First-principles data

compound & symmetry & case & method & quadrupole coupling eQVzz/h of ¹⁷O [MHz] & net spin on the atom (in its Voronoi cell) [electrons] \\
\hline
α-quartz GeO2 & P3121 & Al on Ge's site next to N on O's site, charge +1, spin 1/2, about C1 symmetry, nucleus: O with 2 Ge at 1.72 to 1.75 Å, 3.0 Å from the atom with the most spin & r2SCAN on HSE06 geometries & -7.86 & 0.015 \\